Formula  Symmetry  System  Method  Remark  Result
YScN2  C2/m  -  PET-MAD-S 1.6 (machine-learned potential)  without LO-TO splitting  top zone-centre optical mode 612 cm^-1
ordered Hf0.5Ti1.5Ga  Pmc2_1, no. 26  (110) surface, 9.5 Å slab  MS-B86bl  doubtful: it includes the strain energy of another functional's geometry  E_surf 2.0 J/m2
ordered SrMg0.5Zn0.5  P4/mmm, no. 123  (110) surface, 11.0 Å slab  r²SCAN+SOC  doubtful  density of electronic states g(E) within roughly 0.2 eV on either side of the Fermi level 0.938 states/eV per atom
Pb2BaI6  R-3m, no. 166  point defect Vac_I^× (site 3 of 3), pure-element reservoirs, 36-atom supercell  r²SCAN+D3(BJ)  doubtful: it includes the strain energy of another functional's geometry  formation energy 3.8 eV
LaCuGa  P-62m  (10-10) surface, 12.2 Å film  HSE  -  density of electronic states g(E) within roughly 0.2 eV on either side of the Fermi level 0.589 states/eV per atom
ordered AlP0.625As0.375  Cm, no. 8  -  LDA  doubtful: it includes the strain energy of another functional's geometry  E_f -0.6 eV/atom
LaAu4  I4/mmm  -  r²SCAN  -  E_f -0.6 eV/atom
HfIr2Zn  Fm-3m  (110) surface, 4.4 Å film  HSE  doubtful  density of electronic states g(E) within roughly 0.2 eV on either side of the Fermi level 0.422 states/eV per atom